Simulation summary

r2SCAN run on CuPdF6 [R-3], Ni dopant on a Cu site, site fraction 1/4 finished: density of states within about 0.4 eV of the Fermi level = 0.224 states/eV per atom, spin polarisation near the Fermi level = -99.80 %, net spin moment of the cell = 5 μB, largest spin moment on one atom = 1.716 μB
r2SCAN run on InSiTe3 [P-31m], W dopant on an In site, site fraction 1/6 finished: net spin moment of the cell = 3 μB, largest spin moment on one atom = 2.314 μB
PBEsol+DMFT run on Mn4Fe2GeSi [P-4m2], Ga substituting for Ge, 1 in 4 finished: largest lasting moment of a d shell in the paramagnet = 2.427 μB, largest instantaneous moment of a d shell = 2.841 μB
BEEF-vdW run on Ir4NbY2Si3 [P-4m2], As dopant on a Si site (5-fold site), site fraction 1/12 (remark: doubtful: it includes the strain energy of another functional's geometry) finished: substitution energy = 0.95 eV
r2SCAN run on BaAgF6 [R-3m], (11-20) surface, 7.5 Å film finished: surface energy = 0.20 J/m²
HSE06 run on AlCo2Mn [Fm-3m], (110) surface, 6.0 Å thick film (remark: doubtful) finished: work function = 4.51 eV
HSE06 run on Ag4ScSr2Ge3 [P-4m2] finished: calculated band gap = 0.00 eV
r2SCAN run on VCr [Cmmm], (010) surface, 10.4 Å film finished: mean distance to the nearest neighbour = 2.455 Å, distance between the film's outermost nuclei = 8.414 Å, shortest distance between two atoms = 2.437 Å